Calculated properties

We ran r2SCAN on an O atom (bonded to 2 Ga and 1 Zn; 3.82 Å from the defect) at an O vacancy (charge +2; the missing O was bonded to 1 In, 1 Ga and 1 Zn; nearest metals Ga at 2.4 Å, Zn at 2.6 Å, In at 2.6 Å, Ga at 2.8 Å and Ga at 2.9 Å) in amorphous In-Ga-Zn oxide (In:Ga:Zn = 1:4:1) (remark: not checked against measurements; a learned potential made the glass; without the cell's charged background, about 0.2 eV higher per unit of positive charge; with the core hole its sign may differ) and found that its O 1s XPS binding energy shift (initial-state approximation) referenced to the mean of all O sites in the defect-free film is -0.05 eV and its O 1s BE shift (initial state only, same atom, defective minus pristine) is 0.33 eV.

We ran DD-PBE0 on HSE06 geometries on Ag on Mg's site in MgO [Fm-3m] (charge 0, spin 1/2, about D4h symmetry) and found that its total spin population on the Ag atoms is 0.53 electrons, its total spin population on the Mg atoms is 0.00 electrons and its total spin population on the O atoms is 0.47 electrons.